clean (110) facet of W, reaction Hf(NMe2)4 → C8H23HfN4* + H* (by C-H scission; Hf(NMe2)4 = tetrakis(dimethylamido)hafnium) at a full inhibitor layer of diethyl disulfide (bound by Et2S2 → 2 C2H5S*; 2.7 per nm²), less one molecule per cell,, 1.48 nm² periodic slab model
functional: r2SCAN+rVV10
remark: an unconfirmed saddle
reacting C-H distance at the transition state: 1.57 Å
reacting H-W distance at the transition state: 1.82 Å
reacting C-W distance at the transition state: 2.51 Å

bare Ru(0001), reaction Ru(tmm)(CO)3 → C7H5O3Ru* + H* (by C-H scission; Ru(tmm)(CO)3 = tricarbonyl(trimethylenemethane)ruthenium) at a full inhibitor layer of 1-hexene (bound by BuCHCH2 → C6H11* + ½ H2; 4.4 per nm²), 1.57 nm² cell
functional: r2SCAN+rVV10
remark: an unconfirmed saddle; the inhibitors move aside, over an unknown barrier
reacting C-H distance at the transition state: 1.40 Å
reacting H-Ru distance at the transition state: 1.78 Å
reacting C-Ru distance at the transition state: 2.25 Å

clean (111) facet of Cu, reaction SiH2(NEt2)2 → C8H21N2Si* + H* (by C-H scission; SiH2(NEt2)2 = bis(diethylamino)silane) at a full inhibitor layer of aniline (bound by aniline → C6H6N* + ½ H2; 5.4 per nm²), less one molecule per cell,, 1.48 nm² periodic slab model
functional: r2SCAN+rVV10
reacting C-H distance at the transition state: 1.81 Å
reacting H-Cu distance at the transition state: 1.61 Å
reacting C-Cu distance at the transition state: 2.18 Å

pristine tetragonal W2N(001) adopting the β-Mo2N structure, reaction Ru(EtCp)2 → C14H17Ru* + H* (by C-H scission, on the surface's metal atoms; Ru(EtCp)2 = bis(ethylcyclopentadienyl)ruthenium) at a full inhibitor layer of (dimethylamino)trimethylsilane (bound by SiMe3(NMe2) → SiC5H14N* + ½ H2; 2.0 per nm²), less one molecule per cell,, 1.46 nm² periodic slab model
functional: r2SCAN+rVV10
remark: an unconfirmed saddle; its electronic state is in doubt; the slab has a lower form
reacting C-H distance at the transition state: 1.48 Å
reacting H-W distance at the transition state: 1.77 Å
reacting C-W distance at the transition state: 2.40 Å

bare cubic TaN(100), distorted, reaction Hf(NMe2)4 → C8H23HfN4* + H* (by C-H scission, on the surface's metal atoms; Hf(NMe2)4 = tetrakis(dimethylamido)hafnium) at a full inhibitor layer of (dimethylamino)trimethylsilane (bound by SiMe3(NMe2) → SiC5H14N* + ½ H2; 1.9 per nm²), 1.54 nm² cell
functional: r2SCAN+rVV10
remark: its electronic state is in doubt; the ideal slab's distortion is peculiar to this cell
reacting C-H distance at the transition state: 1.57 Å
reacting H-Ta distance at the transition state: 1.83 Å
reacting C-Ta distance at the transition state: 2.48 Å

bare CoSi2(111), ending in a Si-Co-Si trilayer, reaction Hf(NMe2)4 → C8H23HfN4* + H* (by C-H scission; Hf(NMe2)4 = tetrakis(dimethylamido)hafnium) at a full inhibitor layer of (dimethylamino)trimethylsilane (bound by SiMe3(NMe2) → SiC5H14N* + H*; 2.7 per nm²), less one molecule per cell,, 1.10 nm² cell
functional: r2SCAN+rVV10
reacting C-H distance at the transition state: 1.59 Å
reacting H-Si distance at the transition state: 1.88 Å
reacting C-Si distance at the transition state: 3.05 Å

bare Mo(110), reaction ZnEt2 → C4H9Zn* + H* (by C-H scission; ZnEt2 = diethylzinc) at a full inhibitor layer of butanethiol (bound by BuSH → C4H9S* + ½ H2; 5.9 per nm²), less one molecule per cell,, 1.54 nm² cell
functional: r2SCAN+rVV10
remark: other bonds change too
reacting C-H distance at the transition state: 1.34 Å
reacting H-Mo distance at the transition state: 2.09 Å
reacting C-Mo distance at the transition state: 2.23 Å

clean (111) facet of Rh, reaction Hf(NMe2)4 → C8H23HfN4* + H* (by C-H scission; Hf(NMe2)4 = tetrakis(dimethylamido)hafnium) at a full inhibitor layer of aniline (bound by aniline → C6H6N* + ½ H2; 3.0 per nm²), 0.99 nm² periodic slab model
functional: r2SCAN+rVV10
remark: r2SCAN+rVV10's magnetism here may be an artefact
reacting C-H distance at the transition state: 2.05 Å
reacting H-Rh distance at the transition state: 1.63 Å
reacting C-Rh distance at the transition state: 3.61 Å